| Compound | Case | Method | Remark | out-of-plane polar displacement of cations relative to anions in cation layer 13 [angstrom] | out-of-plane polar displacement of cations relative to anions in cation layer 14 [angstrom] | out-of-plane polar displacement of cations relative to anions in cation layer 15 [angstrom] | out-of-plane polar displacement of cations relative to anions in cation layer 16 [angstrom] | out-of-plane polar displacement of cations relative to anions in cation layer 17 [angstrom] |
|---|---|---|---|---|---|---|---|---|
| tetragonal P4mm PbZr0.5Ti0.5O3(001) ferroelectric capacitor with Rh(001) electrodes under short-circuit boundary conditions | 17 cation planes thick, ending in PbO, ordered alloy, fcc Rh strained to fit the film, single domain, planes counted from the interface that the polarization points away from | r²SCAN+rVV10 | not checked against measurements; the electrode is strained by up to 6.0%; an interface reacted | 0.48 | 0.36 | 0.47 | 0.36 | 0.54 |